DFT results

According to DFT (r2SCAN), Ag on Zr's site in PbZrO3 [Pbam] has a Bader charge on Ag for defect charge state q = +1 of 1.53 e, a Bader charge on Ag for defect charge state q = 0 of 1.39 e, a Bader charge on Ag for defect charge state q = -2 of 1.00 e and a Bader charge on Ag for defect charge state q = -3 of 0.62 e. At the DFT (r2SCAN) level, Agᵢ in Al₃GaP₄ [P4̄3m] (alloy with ordered site occupancies) shows a Bader charge on Ag for defect charge state q = +1 of -0.03 e and a Bader charge on Ag for defect charge state q = -1 of 0.06 e.